{"compound": "Ge(100)-(2×1), with one H on each dimer atom", "system": "surface Ge atom (bonded to H and 2 Ge, and to F of the adsorbate; level with the adsorbate-free surface's top heavy atom) beside reacted NF3 (split into F2N (on Ge) and F (on Ge)), coverage 0.78 per nm²", "method": "PBEsol ΔSCF on r²SCAN+rVV10 geometries", "remark": "a 3p hole stands in for the 3d one; other products may be lower", "Ge 3d5/2 binding energy (referenced to the vacuum level of the adsorbate-free surface, calibrated to one measured line) [eV]": 34.58, "Ge 3d5/2 binding energy shift relative to the substrate peak [eV]": 0.88}
{"compound": "pristine (-111) facet of m-ZrO2", "system": "Ge atom (in Cl3Ge; bonded to 3 Cl, and to O of the surface) of reacted GeCl4 (split into Cl3Ge (on O and Zr) and Cl (on Zr)), adsorption density 0.75 nm⁻²", "method": "HSE06 ΔSCF on r²SCAN+rVV10 geometries", "remark": "its lab check passed, but had no case like this; a 3p hole stands in for the 3d one; other products may be lower", "Ge 3d5/2 binding energy (referenced to the vacuum level of the adsorbate-free surface, calibrated to one measured line) [eV]": 38.24}
{"compound": "clean (111) surface of copper", "system": "Ge atom (bonded to 2 Cl, and to 3 Cu of the surface) of intact adsorbed GeCl2, adsorption density 1.14 nm⁻²", "method": "r²SCAN ΔSCF on r²SCAN+rVV10 geometries", "remark": "its lab check passed, but had no case like this; a 3p hole stands in for the 3d one; at best metastable, as a reacted form is lower", "BE(Ge 3d5/2) relative to the Fermi edge with single-line experimental calibration [eV]": 29.70}
{"compound": "clean (111) surface of aluminum", "system": "Ge atom (in GeH3; bonded to 3 H, and to Al of the surface) of the adsorbed product of the step GeH4 → GeH3* + H*, adsorption density 0.91 nm⁻²", "method": "RPBE ΔSCF on r²SCAN+rVV10 geometries", "remark": "its lab check passed, but had no case like this; a 3p hole stands in for the 3d one; the product may have lower forms", "BE(Ge 3d5/2) relative to the Fermi edge with single-line experimental calibration [eV]": 29.21}
{"compound": "clean (0001) surface of cobalt", "system": "Ge atom (bonded to 4 Co of the surface) of reacted GeCl4 (split into Ge (on Co) and 4 × Cl (on Co)), adsorption density 1.19 nm⁻²", "method": "r²SCAN ΔSCF on r²SCAN+rVV10 geometries", "remark": "its lab check passed, but had no case like this; a 3p hole stands in for the 3d one; other products may be lower", "BE(Ge 3d5/2) relative to the Fermi edge with single-line experimental calibration [eV]": 28.43}